Simulation summary

Within HSE06+D3(BJ), W2SnS6 (P3m1) (-3% biaxial strain in the (0001) plane, other dimensions held) is found to have a calculated min. direct gap of 1.732 eV.
Within DFT-PBEsol, BeHg₄Se₅ (I4̄) is found to have a bulk modulus K of 55 GPa.
Within r2SCAN+D3(BJ)-ATM, Cs2KHTe2O8 (C2/m) is found to have a lowest zone-centre optic mode frequency (negative when imaginary) of -612.9 cm^-1, an average electronic part of the relative permittivity of 2.660 and a long-wavelength refractive index n∞ averaged over polarisation directions of 1.631.
Ni₄Cu₃Zn (I4/mmm) ((100) biaxial strain, ε = -2.4%) was studied in DFT-PBEsol, where its V/N equals 11 Å³ per atom.
Within WC, ZrSeTe (I212121) is found to have a calculated min. direct gap of 1.461 eV.
NaYSSe (R3m) was studied in HSE06+BSE, where its binding energy Eb of the lowest-energy direct exciton equals 0.519 eV, its energy of the first bright exciton equals 3.229 eV and its index of refraction n at a wavelength of 589 nm accounting for electron-hole attraction equals 2.666.
Within PET-OMat-S (machine-learned potential), In3Ga2P2As3 (Imm2) (-3.6% biaxial strain in the (010) plane) is found to have an E_strained − E_unstrained of 25.62 meV per atom and a mean biaxial stress (tension positive) of -4.433 GPa.
body-centered cubic gallium (Im3̄m) was studied in RPA@r2SCAN, where its energy difference ΔE with respect to the Pa3̄ phase equals 6.59 meV per atom.